When Zn₂HgSeTe₂ [I-4m2] (lattice parameters set to Cd₂HgSeTe₂ values) is calculated with PBEsol+D3, the bulk modulus B is 26 GPa. When Al₂GaN₂As [P3m1] is calculated with PBE+D3(BJ), the bulk modulus B is 118 GPa. We ran r²SCAN on Hf₃CrN₄ [Pm-3m] and found that its bulk modulus B is 270 GPa. When Pd₄SiGe₃ [R3] is calculated with PET-OMat-S (machine-learned potential), the bulk modulus B is 120 GPa. When trirutile Li₂TiF₆ (lattice parameters set to Li₂MnF₆ values) is calculated with PET-OMat-S+D3(BJ) (machine-learned potential), the bulk modulus B is 66 GPa. When Hf₃CoNiSi₃ [Amm2] is calculated with SevenNet-0 (machine-learned potential), the bulk modulus B is 171 GPa. When GaAl₂F₉ [P4/mmm] is calculated with SevenNet-l3i5 (machine-learned potential), the bulk modulus B is 120 GPa. When HgCdSe2 [P3m1] is calculated with PBE, the bulk modulus B is 44 GPa.